Si(100)-(2×1):H with one H on each dimer atom, etch step (*Si)2(*SiH)GeF + HF(g) → (*Si)2GeF2 + *SiH2 (HF breaking the Ge-Si dimer bond; Ge in place of the reacting Si atom), 1.18 nm² cell / r2SCAN+rVV10 (remark: not checked against measurements) / adsorption energy before reaction (negative if bound): -0.48 eV / reaction energy (from the separated reactants to the product): -0.73 eV